{"compound": "Ba-Hf-Bi compound BaHfBi2", "space_group": "R-3m", "system": "+1% equibiaxial strain in (0001)", "method": "HSE", "density of states within about 0.2 eV of the Fermi level [states/eV per atom]": 0.148, "energy relative to the unstrained cell [meV/atom]": 1.593, "mean in-plane stress, positive in tension [GPa]": 0.746}
{"compound": "SrNi2B2N", "space_group": "I4/mmm", "method": "SevenNet-0 (machine-learned potential)", "lowest optical phonon at the zone centre (negative if imaginary) [cm⁻¹]": 115.4}
{"compound": "BaAgAl", "space_group": "P4/nmm", "system": "on the lattice of BaAgSn", "method": "HSEsol", "density of states within about 0.2 eV of the Fermi level [states/eV per atom]": 0.826}
{"compound": "Zr-Zn compound Zr5Zn", "space_group": "P4/mmm", "method": "HSE", "theoretical band gap [eV]": 0.00}
{"compound": "Sr2Cu3Ge (strontium copper germanide)", "space_group": "R-3m", "method": "vdW-DF-cx", "remark": "doubtful: it includes the strain energy of another functional's geometry", "energy of formation [eV per atom]": -0.14}
{"compound": "MgCd2Se3 (magnesium cadmium selenide)", "space_group": "Cmc21", "system": "+1% equibiaxial strain in (001)", "method": "PET-OMAD-S (machine-learned potential)", "energy relative to the unstrained cell [meV/atom]": 1.251, "mean in-plane stress, positive in tension [GPa]": 0.741}
{"compound": "Mg2ZnS2Se", "space_group": "Cmc21", "method": "r²SCAN", "static permittivity": 7.2}
{"compound": "Rb3AuI2 (rubidium gold iodide)", "space_group": "Immm", "method": "GGA-PBEsol", "mean electron mass [electron masses]": 0.70}
{"compound": "Mg-Ti-Al compound Mg5TiAl2", "space_group": "C222", "method": "optB86b-vdW", "density of states within about 0.2 eV of the Fermi level [states/eV per atom]": 0.716, "spin polarisation near the Fermi level [%]": 13.02, "largest spin moment on one atom [μB]": 0.687}
{"compound": "InCl2Br", "space_group": "C2/m", "method": "PET-OMAD-S+D3(BJ) (machine-learned potential)", "energy of formation [eV per atom]": -1.19}
{"compound": "PdNiF6 (palladium nickel fluoride)", "space_group": "R-3", "system": "strained +2.25% in shear between [0001] and [11-20]", "method": "r²SCAN", "lowest optical phonon at the zone centre (negative if imaginary) [cm⁻¹]": 161.1}
{"compound": "Ba2CaCl6 (barium calcium chloride)", "space_group": "P-62m", "system": "with the lattice vectors of Ba2SrCl6", "method": "r²SCAN", "mean distance to the nearest neighbour [Å]": 3.096, "mean distance from the Ca site to its 9 nearest neighbours [Å]": 3.061}